crystal  space group  case  method  remark  result
Mg2Sc2MoWO8  C2/m  -  HSE06  not the ground state; doubtful: the cell and its end members may not have kept one structure  formation energy referenced to the Imma phases of MgScMoO4 and MgScWO4 -132.1 meV per atom
Mo2PdTe3Se3  R3  -  HSE06  doubtful: it includes the strain energy of another functional's geometry  heat of formation -0.25 eV/atom
KHSe  I4mm  -  LDA  -  electron effective mass m* 0.35 m_e
intermetallic TiTa2Nb3  P4/mmm  -  PBEsol  -  min. optical phonon freq. at Γ (imag. as negative) 52.52 cm-1
GaAl2N3  P3m1  -  PBEsol  -  mean atomic volume 10.8 Å3/atom
BeCdGe2As4  I-42m  on the lattice of BeZnGe2As4  vdW-DF3-opt2  -  computed band-gap energy 0.00 eV
Cd2HgS2Te  Imm2  -  mBEEF  -  mean atomic volume 28.8 Å3/atom
Cu2ZnGeTe2S2  Fmm2  -  HSE06  -  mean atomic volume 23.0 Å3/atom